DFT results

compound; case; method; remark; E_surf (mean of both faces, relative to the crystal and free NH3 and H2O at 0 K) [J m-2]; E_form referenced to monoclinic P21/c bulk and free molecular NH₃ and H₂O at 0 K [meV per cation]; magnitude of the vacuum-level offset between the two faces [eV]
freestanding Hf₀.₅Zr₀.₅O₂ membrane with (110) faces and 6 cation layers, derived from the tetragonal P42/nmc polymorph; Miller indices for a 3.6 × 3.6 × 5.2 Å cell, alternating Hf and Zr planes, 1 × (3 O → 2 N) per face per 26 Å² cell; HSE06 on r²SCAN+rVV10 geometries; "not checked against measurements; it may have no barrier to the lower form; only metastable"; 4.64; 1391.3; 1.74